Calculated properties

Task: estimate the harmonic transition-state theory on r2SCAN+rVV10//rev-vdW-DF2 result for the O-transfer step from adsorbed CH<sub>2</sub>CHCHCH<sub>2</sub>O to the Ru(0001) surface, CH<sub>2</sub>CHCHCH<sub>2</sub>O* → CH<sub>2</sub>CHCHCH<sub>2</sub>* + O* (remark: the same calculation in rev-vdW-DF2 missed its lab check on barriers).
Answer: log₁₀ of the forward rate constant k<sub>f</sub> (s⁻¹) at 200 °C 6.1, log₁₀ of the forward rate constant k<sub>f</sub> (s⁻¹) at 300 °C 7.4, log₁₀ of the forward rate constant k<sub>f</sub> (s⁻¹) at 400 °C 8.4 and log10 k<sub>b</sub> (s⁻¹ per site, unit coverages) at 300 °C -3.8

Task: estimate the harmonic transition-state theory on r2SCAN+rVV10//rev-vdW-DF2 result for the surface reaction HI_ad → H_ad + I_ad on Mo(110) in the presence of 10.7 preadsorbed O per nm² (supercell area of 1.12 nm²) (remark: the same calculation in rev-vdW-DF2 missed its lab check on clean surfaces' barriers; the layer has a lower arrangement that the search missed; the saddle is mainly another motion than the bond's breaking).
Answer: log₁₀ of the forward rate constant k<sub>f</sub> (s⁻¹) at 200 °C 10.2, log₁₀ of the forward rate constant k<sub>f</sub> (s⁻¹) at 300 °C 10.7 and log₁₀ of the forward rate constant k<sub>f</sub> (s⁻¹) at 400 °C 11.1